[DFT-HSE06] In4Se3 (Pnnm): atomic volume = 28.7 Å^3/atom
[LAK] BaGa2GeO6 (R3), R3 order with 33% unlike pairs (remark: doubtful: it includes the strain energy of another functional's geometry): formation energy from the elements = -2.22 eV per atom
[HSE06+D3(BJ)] HfZrS6 (No. 6): computed energy gap = 1.95 eV
[DFT-PBEsol] Y3TaO7 (No. 63), -2% (010) biaxial strain (remark: doubtful): conduction-band effective mass = 1.18 m₀
[rev-vdW-DF2] TiSn3Se8 (P-3m1): formation energy from the elements = -0.52 eV per atom
[BLYP] Au8Al (No. 12) (remark: doubtful): DOS near E_F (about ±0.2 eV) = 0.290 states/eV per atom
[DFT-HSE06] RuNiAl (P3m1), on the lattice of CoNiAl: computed energy gap = 0.00 eV
[CHGNet 0.3.0 (machine-learned potential)] CuPt-ordered Ga2PAs, under an applied pressure of 1.5 GPa (remark: without LO-TO splitting): top zone-centre optical mode = 265 cm⁻¹
[DFT-PBEsol] GeIrF6 (No. 143): atomic volume = 13.1 Å^3/atom
[WC] Sr2Ni3ZnGa4 (No. 115) (remark: doubtful: it includes the strain energy of another functional's geometry): formation energy from the elements = -0.37 eV per atom
[SCAN] K2PdHg2Cl8 (No. 12) (remark: doubtful): conduction-band effective mass = 1.82 m₀
[MACE-MPA-0 (machine-learned potential)] KNaPuCl6 (Cm), +3% biaxial strain in the (001) plane: atomic volume = 35.3 Å^3/atom